Calculated properties

ordered MgSe₀.₂Te₀.₈ (I-4m2), -3% biaxial strain in the (001) plane, other dimensions held by HSE -> calculated band gap 3.21 eV
LuSi₂ (I4₁/amd) by MS0 -> calculated band gap 0.00 eV
BaWAs₃ (C2/m), at 1.5 GPa by HSE -> calculated band gap 0.00 eV
Sc₂B (P-3m1) by HSE06+D3(BJ) -> calculated band gap 0.00 eV
ordered HfTa₀.₅Nb₀.₅C₂ (P2/m), on the lattice of Ti2TaNbC4 by HSE -> calculated band gap 0.00 eV
BeS (R-3m) by r2SCANh -> calculated band gap 4.41 eV; vs experiment: BeS (F-43m): band gap = 5.5 eV
VAs₂ (C2/m) by GGA-PBEsol -> calculated band gap 0.00 eV
ordered AgAlS₀.₅Se₁.₅ (C2) by r2SCAN+rVV10+SOC -> calculated band gap 1.98 eV
ordered TaPTe₀.₇₅Se₀.₂₅ (C2) by HSE -> calculated band gap 0.00 eV
hexagonal-diamond Ge, +0.8% biaxial strain in the (0001) plane by HSE -> calculated band gap 0.17 eV
ordered Mg₀.₅Cd₀.₂₅Zn₀.₂₅O (Pmmm) by PBEsol+D3 -> calculated band gap 0.88 eV
Y5InN6 (P2/m), +0.8% biaxial strain in the (010) plane by GW (G0W0 from r2SCAN) -> calculated band gap 1.31 eV